Formula	Case	Functional	Remark	Result
In-doped wurtzite Al0.67Sc0.33N with In on 8.33% of cation sites	stress-free, Al28Sc16In4N48 SQS supercell, one configuration	LDA	the same calculation in r2SCAN+rVV10 missed its lab check	electromechanical coupling coefficient k_t² 22.3 %
CCHCHCHCCHO/Ir(211) adsorption system	-	rev-vdW-DF2	-	shortest C-Ir distance (adsorbate C, surface Ir) 2.03 Å; shortest O-Ir distance (adsorbate O, surface Ir) 2.12 Å; length of the longest C-C bond within the adsorbed species 1.51 Å; carbon–oxygen bond length in the adsorbate 1.28 Å